First-principles data

formula; space group; method; result
Ca3AsP; #14; r²SCAN+rVV10; volume 26.4 Å³ per atom
La3AsTe2; C2/m; r²SCAN+rVV10; states at Fermi level with spin-orbit coupling 0.48 per eV per atom
Sc(SO4)Cl; P4/nmm; DFT-r2SCAN; "mean Bader basin volume (Sc) 8.8 Å³; mean Bader basin volume (S) 3.2 Å³; mean Bader basin volume (Cl) 30.6 Å³; mean Bader basin volume (O) 16.0 Å³"
YTiAs2; #166; DFT-r2SCAN; "mean Bader charge (Y) 1.74 e; mean Bader charge (Ti) 1.51 e; mean Bader charge (As) -1.63 e"
C5H5CoN7O2; #14; r²SCAN+rVV10; "hole mass within layers 22 m_e; hole density of states mass 9.1 m_e; effective density of valence states at 300 K 6.9e+20 per cm³; distance to the next valence band of its spin 0.00 eV; distance to the valence top of the other spin 0.37 eV"
Na2SrNpTe4; #10; r²SCAN+rVV10; "energy above hull 49 meV/atom; cohesive energy 3.74 eV/atom; density 5.51 g/cm³; formation energy with spin-orbit coupling -1.336 eV/atom"
Fr2RbNiF6; #139; r²SCAN+U; net moment 0.10 μB per atom
FrRb2Ag3As2; #166; DFT-HSE06; "calculated least direct gap 1.81 eV; calculated band gap with spin-orbit coupling 1.70 eV; calculated least direct gap with spin-orbit coupling 1.70 eV"